According to HSE06-D3(BJ)//r2SCAN+rVV10 with a CCSD(T) cluster correction, the etch step (*Si)SiF3 + HF(g) → *SiH + SiF4(g) (HF breaking the last Si-Si back bond; once the site has reacted with 2 HF) on (110)-oriented silicon in which every top surface atom carries one H atom (1.25 nm² cell) (remark: not checked against measurements) has an initial-state adsorption energy E_ad (negative for binding) of -0.17 eV. At the HSE06-D3(BJ)//r2SCAN+rVV10 level, the reaction O-H* + SiMe3(NEt2) → O-SiMe2(NEt2)* + CH4 (first ligand exchange) on α-cristobalite SiO₂(101) with 4.9 Q3 silanols (single Si-OH) per nm² (1.63 nm² cell) (remark: not checked against measurements) shows a pre-reaction adsorption energy, negative when bound of -0.99 eV, an energy of the separated products relative to the separated reactants of -1.90 eV, a reaction energy ΔE, separated reactants → separated products, at the most favorable site found of -2.05 eV, an energy change from separated reactants to products still adsorbed on the surface of -2.13 eV and an energy of desorption of the gaseous product of 0.22 eV.